With B3LYP-D4/C-PCM with 12 explicit outer waters, we obtain for aqueous [Zr(H3SiO4)(OH)(H2O)6]²⁺ (dodecahedral, singlet, ligand bound by 1 O, protonated at O ×3; ligand, in any protonation state: silicate) a mean bond length from Zr to the ligand's O of 2.001 Å, a mean bond length from Zr to hydroxide of 2.099 Å, a mean bond length from Zr to water of 2.307 Å, a number of hydrogen bonds donated to the outer waters of 13 and a number of hydrogen bonds accepted from the outer waters of 2.
With B3LYP-D4/C-PCM with 12 explicit outer waters, we obtain for the aqueous [Zr(NO3)(OH)(H2O)5]²⁺ ion (dodecahedral, singlet, ligand bound by 2 O; ligand, in any protonation state: nitrate) a mean bond length from Zr to the ligand's O of 2.364 Å, a mean bond length from Zr to hydroxide of 2.048 Å, a mean bond length from Zr to water of 2.224 Å, a number of hydrogen bonds donated to the outer waters of 10 and a number of hydrogen bonds accepted from the outer waters of 2.